Calculated properties

Formula  Space group  System  Functional  Result
Nb5WC2N4  P3m1  B substituting for N (site 4 of 4), 1 in 16  r²SCAN+SOC  substitution energy 3.61 eV
MoAs  P-6m2, hexagonal  (11-20) surface, slab thickness = 5.0 Å  PET-MAD-S 1.6 (machine-learned potential)  surface energy 1.66 J/m²
PdPt6CaSr2B2  P-1, triclinic  neutral antisite platinum on the boron sublattice (Pt_B), vs. pure elements, 36 atoms/cell  DFT-r2SCAN  defect formation energy 3.86 eV
Zn4Hg2S5Se  P3m1, trigonal  neutral antisite sulfur on the mercury sublattice (S_Hg) (site 1 of 2), cell size N_atoms = 36  r²SCAN+D3(BJ)-ATM  calculated widest gap near the Fermi level 1.130 eV; calculated gap between filled and empty levels 1.130 eV
NbTaRu2C3  P-1, triclinic  -  PET-OMat-S (machine-learned potential)  bulk modulus 186 GPa
CdZn2Se3  I-4m2  neutral Zn-on-Cd antisite, 30-atom cell, from the pure elements  PET-MAD-S 1.6 (machine-learned potential)  defect formation energy -0.20 eV
Al4Pt2TaTi  Pmm2, orthorhombic  neutral vacant titanium site (Va_Ti), cell size N_atoms = 32  DFT-PBEsol  density of states within about 0.4 eV of the Fermi level 0.605 states/eV per atom
CuAg2Mg  I4/mmm, tetragonal  -  DFT (LDA)  density of states within about 0.2 eV of the Fermi level 0.291 states/eV per atom; mean Fermi velocity 12.30 10⁵ m/s
Hg6CdTe7  Cm, monoclinic  -  r²SCAN+D3(BJ)  calculated gap between filled and empty levels 0.000 eV
RhVSb  F-43m, cubic  (110) surface, slab thickness = 6.4 Å  DFT (LDA)  work function 4.47 eV
Cs4F3Br  Pmmm, orthorhombic  -  DFT-r2SCAN  calculated band gap 5.05 eV
Al2Mg2Se3Te2  P-3m1, trigonal  -  r²SCAN+D3(BJ)  volume 25.9 Å³ per atom
La5NS4  I4/mmm, tetragonal  (110) surface, slab thickness = 5.7 Å  DFT-HSE06  density of states within about 0.2 eV of the Fermi level 0.324 states/eV per atom
SnGa2MgN4  Pmm2, orthorhombic  -  DFT-HSE06  lattice constant a 3.287 Å; lattice constant b 6.593 Å; lattice constant c 4.654 Å; density 5.574 g/cm³; mean distance to the nearest neighbour 1.969 Å; mean distance from Sn to its 4 nearest neighbours 2.056 Å
PbRb4Br6  R-3c, rhombohedral  -  DFT-HSE06  calculated widest gap near the Fermi level 4.835 eV; calculated gap between filled and empty levels 4.835 eV
CdCu2SiS2Se2  Fmm2, orthorhombic  (110) surface, slab thickness = 5.5 Å  HISS  electron affinity 4.56 eV